Simulation summary

When As on Ga's site next to B on Ga's site in zinc-blende GaAs (F-43m) (in its lowest form at each charge) is calculated with DD-r2SCAN, the lowest principal value of the elastic dipole tensor for q = +2, E_F = E_VBM (positive = expansive) is -6.8 eV, the middle principal elastic dipole moment at charge +2, Fermi level at VBM (sign convention: positive expands the crystal) is -6.7 eV and the most positive principal value of the elastic dipole tensor for charge state +2, Fermi level pinned at the VBM (positive for an expansive defect) is -6.2 eV. We ran DD-r2SCAN on the complex formed by a Fe substitutional on Ga and a Zr substitutional on Ga in monoclinic Ga₂O₃ (ground-state configuration in each charge state) (remark: the supercell may bias an open shell's anisotropy; not checked against measurements) and found that its lowest principal value of the elastic dipole tensor for q = +1, E_F = E_VBM (positive = expansive) is 11.7 eV, its middle principal elastic dipole moment at charge +1, Fermi level at VBM (sign convention: positive expands the crystal) is 13.4 eV and its most positive principal value of the elastic dipole tensor for charge state +1, Fermi level pinned at the VBM (positive for an expansive defect) is 14.0 eV.